Formula	System	Method	Remark	Result
near-interface Cu_Ga plus H in an a-Al2O3/a-InGaZnO4 stack	d_int = 1.9 Å (in a-InGaZnO4, from interface #1)	TASK	one site in one model; one charge is only metastable; the glass itself may hold the carrier; includes a wider rearrangement of the stack; involves a charge at which the stack's own anions bond to each other; not checked against measurements	transition level above valence band of amorphous InGaZnO4 (+3/0) -0.18 eV
Zn substituting for Si near the a-SiO2/a-InGaZnO4 interface	z = 2.1 Å into a-SiO2 (z = 0 at interface 2), bonding neighbors: 4 O	TASK	one site in one model; a metastable level in HSE06; includes a wider rearrangement of the stack; involves a charge at which the stack's own anions bond to each other; not converged with the cell's size; the same calculation in HSE06 missed its lab check	transition level above valence band of amorphous InGaZnO4 (0/-1) 0.50 eV
near-interface C_O plus H in an a-HfO2/a-InGaZnO4 stack	d_int = 3.1 Å (in a-InGaZnO4, from interface #1)	r²SCAN	one site in one model; one charge is only metastable; the passivant doesn't stay bonded at the defect; includes a wider rearrangement of the stack; an unsure charge correction; its depth differs with its charge; the same calculation in HSE06 missed its lab check	transition level above valence band of amorphous InGaZnO4 (+7/+6) 4.90 eV